Calculated properties

Calculations on a Zn atom (bonded to 4 O; to 5 O without the defect; 2.38 Å from the defect) at an O vacancy holding one H (charge -1; as H on metal; the missing O was bonded to 1 In, 1 Ga and 2 Zn; nearest metals Zn at 1.9 Å, Ga at 1.9 Å, In at 2.3 Å, Zn at 2.4 Å and Ga at 3.5 Å) in amorphous InGaZnO4 of low density (5.53 g/cm³) with HSE06 on r2SCAN geometries (remark: such values missed their lab check; a learned potential made the glass; it may ionize in a larger cell; metals trap two of the electrons, and in HSE06 such forms are almost never as stable as charge +1) yield a quadrupole coupling C_Q of ⁶⁷Zn of -16.1 MHz.